Task: estimate the DFT-r2SCAN result for ordered Zr0.5Ti0.5Si (Pmn2_1).
Answer: abs(CQ) for Ti 7.41 MHz and highest pure quadrupole resonance frequency of titanium 1.58 MHz

Task: estimate the DFT-r2SCAN result for Zn5Y4Ba (P4/mmm).
Answer: PDOS(EF) of barium 5d orbitals per eV per atom of Ba 0.68, PDOS(EF) of yttrium 4d orbitals per eV per atom of Y 1.32 and PDOS(EF) of zinc 3d orbitals per eV per atom of Zn 0.017